1. MnFeNi2 (space group Pmmm), -3.6% uniaxial strain along [001]: RPBE electronic density of states near the Fermi level (within about 0.2 eV) 0.983 states/eV per atom, spin polarization ratio near the Fermi energy -18.21 %, largest atomic spin magnetic moment 3.093 Bohr magnetons
2. TiLaSi2 (space group Pmn21), (001) plane strained biaxially by +1%: DFT (LDA) electronic density of states near the Fermi level (within about 0.2 eV) 0.675 states/eV per atom, elastic strain energy 2.743 meV per atom, average in-plane stress (σxx + σyy)/2 (tensile > 0) 2.261 GPa
3. NbAu3Se4 (space group P-43m): PBE+D3(BJ)-ATM softest optical mode frequency at q = 0 (negative if unstable) 28.42 cm-1
4. NiCo2FeB4 (space group Pm): DFT-PBE average volume per atom 7.8 A^3/atom